Calculated properties

compound  case  method  remark  surface stress σ<sub>s</sub> parallel to the 5.08 Å side of the cell (+ tensile, − compressive) [N/m]  transverse surface stress (90° to the 5.08 Å cell axis, tensile > 0) [N/m]  absolute value of the shear surface stress τ<sub>xy</sub> with x parallel to the 5.08 Å lattice vector [N/m]
a free-standing (112) film of 8 cation layers cut from tetragonal (P42/nmc) ZrO2  indexed on a 3.6 × 3.6 × 5.2 Å cell, with 3 × (O added as a peroxide) on each face per 37 Å² cell  r2SCAN+rVV10  not checked against measurements  -1.59  2.58  0.01